Calculated properties

Compound  Symmetry  System  Method  Remark  εs
SnCdK2S4  I-4, no. 82  under an applied pressure of 2 GPa  DFT-PBEsol  -  11.5
TaIrO4  I4_1md, no. 109  -  DFT-r2SCAN  -  23.0
BeCd3Te4  I-42m  -  DFT-PBEsol  doubtful  11.4
BiBaO2I  I4mm, no. 107  -  DFT-r2SCAN  -  26.8
GaCsS2  R-3m, no. 166  in the CsScS2 lattice  DFT-r2SCAN  -  31.4
CdCl3  C2, no. 5  -  DFT-PBEsol  -  6.5
Al3BP3Sb  Amm2  -  DFT-PBEsol  doubtful  11.7
YSbO3  R3m, no. 160  -  DFT-PBEsol  -  8.8